{"formula": "underdense amorphous InGaZnO4 of density 5.53 g/cm³", "case": "O atom (bonded to 1 Ga and 2 Zn; to 1 In, 1 Ga and 2 Zn without the defect; 2.74 Å from the defect) at an O vacancy (charge 0; the missing O was bonded to 1 Ga and 2 Zn; nearest metals Ga at 1.4 Å, Zn at 1.8 Å, Ga at 2.9 Å, Zn at 3.1 Å and Ga at 3.8 Å)", "xc": "LAK on r2SCAN geometries", "remark": "such values missed their lab check; a learned potential made the glass", "¹⁷O NMR quadrupolar coupling parameter C_Q [MHz]": 4.84}
{"formula": "amorphous indium gallium zinc oxide with an atomic ratio of In:Ga:Zn = 3:2:1", "case": "O atom (bonded to 2 In and 1 Ga; 2.41 Å from the defect) at an O vacancy (charge +2; the missing O was bonded to 2 In and 1 Ga; nearest metals In at 2.0 Å, In at 2.4 Å, Ga at 2.6 Å, Ga at 3.0 Å and Ga at 3.4 Å)", "xc": "LAK on r2SCAN geometries", "remark": "such values missed their lab check; a learned potential made the glass", "¹⁷O NMR quadrupolar coupling parameter C_Q [MHz]": 4.57}